Computed values

## CdSiAsP in I2$_{1}$2$_{1}$2$_{1}$, neutral Cd monovacancy (V$_{Cd}$), Cd-rich conditions
r²SCAN results
formation energy: 2.75 eV

## orthorhombic NbCaO$_{3}$, neutral O monovacancy (V$_{O}$), Wyckoff position 8d at (0.2, 0.54, 0.7), in the O-rich limit
r²SCAN results
formation energy: 5.93 eV